r2SCAN+U shifted to the HSE06 gap run on Na3Ni(AsO4)(CO3) [P21/m] finished: refractive index in the long-wavelength limit = 1.64, high-frequency dielectric constant = 2.70, n at 589 nm = 1.66, zero-frequency electronic birefringence Δn(0) = 0.081, Δn at 589 nm = 0.085, reciprocal dispersive power = 48
r2SCAN+rVV10 shifted to the HSE06 gap run on BaSe3 [P21212] finished: refractive index in the long-wavelength limit = 2.96, high-frequency dielectric constant = 8.77, n at 589 nm = 2.96, zero-frequency electronic birefringence Δn(0) = 1.151, Δn at 589 nm = 1.195, lowest photon energy with direct absorption coefficient α_dir ≥ 1 μm⁻¹ = 1.35 eV
r2SCAN+U+rVV10 shifted to the HSE06 gap run on Cs₂Co(CO₃)₂ [#12] finished: refractive index in the long-wavelength limit = 1.70, high-frequency dielectric constant = 2.91, n at 589 nm = 1.72, zero-frequency electronic birefringence Δn(0) = 0.152, Δn at 589 nm = 0.164, reciprocal dispersive power = 52
r2SCAN shifted to the HSE06 gap run on CsF2 [I4/mmm] finished: refractive index in the long-wavelength limit = 1.55, high-frequency dielectric constant = 2.40, n at 589 nm = 1.58, zero-frequency electronic birefringence Δn(0) = 0.352, Δn at 589 nm = 0.412, lowest photon energy with direct absorption coefficient α_dir ≥ 1 μm⁻¹ = 4.46 eV
r2SCAN+rVV10 shifted to the HSE06 gap run on C₁₃H₁₅FN₂O₃ [#2] finished: refractive index in the long-wavelength limit = 1.72, high-frequency dielectric constant = 2.96, n at 589 nm = 1.77, zero-frequency electronic birefringence Δn(0) = 0.241, Δn at 589 nm = 0.294, reciprocal dispersive power = 20
r2SCAN+rVV10 shifted to the HSE06 gap run on C14H16N2 [P21/c] finished: refractive index in the long-wavelength limit = 1.81, high-frequency dielectric constant = 3.29, n at 589 nm = 1.87, zero-frequency electronic birefringence Δn(0) = 0.340, Δn at 589 nm = 0.394, reciprocal dispersive power = 18
r2SCAN+rVV10 shifted to the HSE06 gap run on BaSr₂Bi₂ [#164] finished: refractive index in the long-wavelength limit = 2.93, high-frequency dielectric constant = 8.56, n at 589 nm = 4.08, zero-frequency electronic birefringence Δn(0) = 0.076, Δn at 589 nm = 0.090, lowest photon energy with direct absorption coefficient α_dir ≥ 1 μm⁻¹ = 1.59 eV
r2SCAN shifted to the HSE06 gap run on KPuTiO₅ [#15] finished: refractive index in the long-wavelength limit = 2.04, high-frequency dielectric constant = 4.15, n at 589 nm = 2.14, zero-frequency electronic birefringence Δn(0) = 0.201, Δn at 589 nm = 0.289, lowest photon energy with direct absorption coefficient α_dir ≥ 1 μm⁻¹ = 2.68 eV